| formula | symmetry | case | theory | remark | result |
|---|---|---|---|---|---|
| gaseous CoCl2(OH2) | - | name: aquadichlorocobalt | ωB97X-D3(BJ) | - | highest chlorine atomic spin population (Hirshfeld) 0.12; Hirshfeld spin population on the aqua ligand 0.05 |
| H interstitial near the Si(001) interface with Si₂N₂O | - | distance to interface 2 = 4.3 Å, in a-Si₂N₂O, CN(N) = 1 at q = +1, CN(Si) = 2 at q = -1 | HISS | one site in one model; one charge is only metastable; its depth differs with its charge; the same calculation in HSE06 missed its lab check | thermodynamic transition level ε(+1/-1) relative to the Si valence band maximum 1.43 eV |
| *CCHCHC + *O → *CCHCC + *OH on W(110) | - | - | optB88-vdW//rev-vdW-DF2 | the same calculation in rev-vdW-DF2 missed its lab check | reaction barrier referenced to the separately adsorbed reactants 2.43 eV |
| Ni(100) + 8.3 S/nm² (adsorbed on the bare surface) | - | in-plane supercell area: 0.96 nm2 | RPBE//r²SCAN+rVV10 | its electronic state is in doubt; r2SCAN+rVV10 missed its lab check on level shifts | surface work function 4.97 eV; Δφ vs. the unmodified surface 0.20 eV |
| non-crystalline SiO₂ with 4.1 surface OH per nm² | - | reaction O-SiH3* + H2O → O-SiH2(OH)* + H2 (co-reactant's ligand exchange; following O-H* + SiH3(NiPr2) → O-SiH3* + HNiPr2; the grafted Si is bonded to one O of the surface), 1.45 nm² simulation cell | transition-state theory on RPBE//r²SCAN+rVV10 | r2SCAN+rVV10 missed its lab check on barriers; one patch of a glass that a learned potential made | log10 of the rate constant in s⁻¹ from the adsorbed state at 300 °C -1.8; log10 of the rate constant in s⁻¹ from the adsorbed state at 400 °C -0.1 |
| elementary step H* + Ta(CH₃CH(CH₂)CH₃)F₄* → CH₃CH(CH₃)CH₃* + TaF₄* on Al₃Ta(110) (Al termination) | - | - | harmonic transition-state theory on rev-vdW-DF2 | this method missed its lab check on barriers | log10 of the reverse rate coefficient in s⁻¹ per surface site at 300 °C, for unit coverages of the reacting species 2.6 |
| layered hexagonal (held flat) Al0.75Sc0.25N with Ga on 8.33% of the cation sites | - | clamped to the wurtzite phase's (0001) plane at +2% biaxial strain, one quasi-random Al32Sc12Ga4N48 cell | DFT-LDA | not checked against measurements | ΔE vs. wurtzite film 140.7 meV per formula unit |
| Zr–O bond cleavage in Zr(OH)₃-OZr(OH)₃ (a cluster model of ZrO₂) by aqueous NH₂OH attacking through its O atom | - | 3 more waters included explicitly, 1 mol dm⁻³ etchant, proceeds directly with no adduct | r²SCAN-D4/SMD//B3LYP-D4 | this method missed its lab check; includes the metal's uptake of water; the metal may hold too few waters; forms with a further bridge, which can be much lower, were left out | reactant-complex free energy at 25 °C, referenced to the free reactants -79.5 kJ mol⁻¹; Gibbs energy of the transition state relative to the separated reactants (Zr-O forms and Zr-O breaks, 25 °C) -32.3 kJ/mol; G(product complex) − G(separated reactants) at 25 °C -51.5 kJ mol⁻¹ |
| gaseous diethylselenium (SeEt2) | - | C atom (bonded to 2 H, C and Se; one of 2 alike), isolated-molecule calculation | r²SCAN on r²SCAN+rVV10 geometries | - | Bader charge on C in the ground state -0.16 e; net Bader charge of the core-ionized carbon atom, core-hole charge included -1.10 e |
| MgCl2(10-14) | - | ligand transfer Cl* + Hhfac → hfac* + HCl, which hands hfac to a top Mg atom (originally bonded to 5 Cl), 1.56 nm² cell | rev-vdW-DF2//r²SCAN+rVV10 | r2SCAN+rVV10 missed its lab check on barriers; a higher saddle may lie on the way; a lower path may exist; the barrier may be largely the molecule's release from another site; the saddle may be that of another motion | ΔE‡ relative to the adsorbed state 0.71 eV; apparent activation barrier relative to the separated reactants 0.03 eV; reverse reaction barrier with the products still adsorbed 0.13 eV; overall activation energy with desorption included, taken as the largest climb from any state to a later one 0.76 eV |
| Al3 cluster on Ag(111) | - | lowest total energy among the structures sampled, no cluster-surface reaction | RPBE | the same calculation in r2SCAN+rVV10 missed its lab check | energy per atom to break the cluster up completely into isolated adatoms on the surface 0.48 eV; energy cost of splitting off one atom as an isolated adatom 0.80 eV; energy per atom above the bulk-metal reference 0.65 eV; average binding energy per atom of the supported cluster, free-atom reference (positive = bound) 2.51 eV |
| an adatom of F on free-standing monolayer 2H-WS2 | - | - | r²SCAN+rVV10 | not checked against measurements | E_form (neutral, from F₂ gas) -0.46 eV |
| amorphous In-Ga-Zn oxide (In:Ga:Zn = 2:2:1) | - | O atom (bonded to 1 Ga and 2 Zn; 3.35 Å from the defect) at interstitial H (charge +1; as a hydroxyl; nearest metals Ga at 2.5 Å, Zn at 2.6 Å, In at 2.8 Å, In at 2.8 Å and In at 3.0 Å) | r2SCAN meta-GGA | such values missed their lab check; a learned potential made the glass | ¹⁷O C_Q 3.40 MHz; EFG asymmetry parameter η 0.71 |
| SiBr₂N(CH₃)₂/HfSi(210) (Si termination, lattice parameters b < c < a) | - | - | rev-vdW-DF2 | a bond is so stretched that an adsorbate may be little more than its pieces; some starts fell apart, so it may be short-lived | minimum bond length from adsorbed-species nitrogen to surface hafnium 2.47 angstrom; d_min(Si_ads-Si_surf) 2.39 angstrom; minimum bond length from adsorbed-species silicon to surface hafnium 3.26 angstrom; minimum bond length from adsorbed-species bromine to surface hafnium 2.60 angstrom; d_C–N of the adsorbed species 1.49 angstrom; d_N–Si of the adsorbed species 1.89 angstrom |
| β-Si₃N₄ | - | interstitial Zn atom (Znᵢ), in the q = +2 charge state | PBEsol (partly with r²SCAN force constants) + T-matrix | not checked against measurements; the defect's scattering is probably a little low; a weak resonance can come from the cell's size; this method makes the pure crystal's conductivity far too high; rough, as an atom is too loosely held to be harmonic | resonance frequency for phonon scattering 1.3 THz |
| Lu-substituted wurtzite Al₀.₆₇Sc₀.₃₃N (16.7% cation-site substitution) | - | stress-free, Al₂₄Sc₁₆Lu₈N₄₈ SQS supercell, one configuration | DFT (PBEsol) | - | vL along c at constant D 6.62 km s⁻¹ |
| free pair of neutral fluorine and molybdenum atoms | - | lowest-energy state found, with respect to the isolated atoms | scalar-relativistic Hartree-Fock | not checked against measurements | interaction energy ΔE_int at 1.1 Å 30.31 eV; interaction energy ΔE_int at 1.2 Å 18.55 eV; interaction energy ΔE_int at 1.3 Å 10.62 eV; interaction energy ΔE_int at 1.4 Å 4.953 eV; interaction energy ΔE_int at 1.5 Å 1.330 eV; interaction energy ΔE_int at 1.6 Å -0.859 eV |
| gas-phase dissociation TiCp(NH2)3 → Ti(NH2)3 + Cp | - | - | r²SCAN-D4//ωB97X-D3(BJ) | not checked against measurements | bond dissociation energy (BDE) at 0 K 3.32 eV |
| adsorbate-free Ru(0001) | - | surface Ru atom (bonded to 9 Ru, and to Cl of the adsorbate; level with the adsorbate-free surface's top heavy atom; one of 3 alike) beside reacted AlMeCl2 (split into CH3AlCl (on Ru) and Cl (on Ru)), adsorbate coverage of 0.99 per nm² | r²SCAN ΔSCF on r²SCAN+rVV10 geometries | its lab check passed, but had no case like this; other products may be lower | Ru 3d5/2 binding energy (referenced to the Fermi level, calibrated to one measured line) 279.74 eV; Ru 3d5/2 core-level shift with respect to the substrate line -0.26 eV; initial-state contribution to the Ru 3d5/2 core-level shift relative to the substrate peak -0.20 eV; final-state contribution to the Ru 3d5/2 core-level shift relative to the substrate peak -0.06 eV |
| H-saturated Si(100)-2×1 (two H per dimer, one on each Si) | - | band of the symmetric C-H stretch of CH3 bonded to Al (2 modes per cell) at the reacting site after the step Si-H* + AlMe3 → Si-AlMe2* + CH4, slab model with a cell area of 1.2 nm² | DFT (PBEsol) | not checked against measurements; the product may have lower forms; rough, from few k-points | per-cell infrared absorption intensity summed over x and y in the surface plane 3.8 km/mol |
| N on O's site in amorphous InGaZnO4 | - | at an O site originally bonded to Ga at 1.85 Å, Ga at 1.86 Å, Zn at 2.11 Å | DD-PBE0 | a learned potential made the glass; not checked against measurements, and a related check on crystals missed; one site in one model; includes a lasting rearrangement of the glass | (+1/−1) level's depth below the conduction band minimum 1.15 eV; (+1/−1) level relative to the valence band maximum 2.18 eV |
| Ba₂Bi | #139 | crystal structure from r2SCAN | PBEsol + Boltzmann transport with a constant relaxation time | the same calculation in r2SCAN missed its lab check on Hall coefficients for a constant mean free path; without dispersion, so weakly bound layers or chains may lie too far apart; the mean Hall coefficient's sign depends on the scattering that is assumed; so anisotropic that a polycrystal's value can lie far from the mean | ordinary Hall coefficient R0 at 295 K in a weak field parallel to a (negative for electron-like carriers) 14.6 ×10⁻¹⁰ m³/C; ordinary weak-field Hall coefficient at 295 K with the field along the c axis (negative for electron-like carriers) -11.1 ×10⁻¹⁰ m³/C; directionally averaged low-field Hall coefficient R0 at T = 295 K 6.04 ×10⁻¹⁰ m³/C |
| HfZrO₄ | #2 | Cu substituting for Hf (Cu_Hf), ordered alloy | DD-RSH-CAM | - | minimum Cu–O interatomic distance in charge state +3 1.83 angstrom; off-centre displacement of the Cu atom at charge +3 0.64 angstrom; minimum Cu–O interatomic distance in charge state +1 1.82 angstrom; off-centre displacement of the Cu atom at charge +1 0.77 angstrom; minimum Cu–O interatomic distance in charge state -2 1.91 angstrom; off-centre displacement of the Cu atom at charge -2 0.64 angstrom |
| O-doped wurtzite GaN with O on 6.25% of anion sites and charge-compensating vacancies on 2.08% of cation sites | - | homogeneous ferroelectric switching via the layered hexagonal (h-BN-like) state, Ga₄₇N₄₅O₃ supercell, zero external stress | r²SCAN+rVV10 | this method missed its lab check; real films switch at far lower fields | theoretical intrinsic coercivity from the steepest slope of the polarization-reversal path, forward 40.5 MV/cm; backward intrinsic coercive field (maximum-slope estimate from the switching path) 40.5 MV/cm |